Compound	Symmetry	System	Theory	Result
Zn7S3Se4	Imm2, No. 44	+1% biaxial strain in the (001) plane, other dimensions held	PBEsol	electron band mass 0.12 m₀
RuFeP2	P2_1/m, No. 11	-0.5% biaxial strain in the (001) plane	PBEsol	average DOS within approximately ±0.2 eV of the Fermi level 0.429 states/eV per atom; spin polarisation in the vicinity of the Fermi level -31.42 %; maximum site-projected spin moment 0.304 μB; total energy per atom referenced to zero strain 0.772 meV atom⁻¹; mean in-plane normal stress in the tension-positive convention -2.026 GPa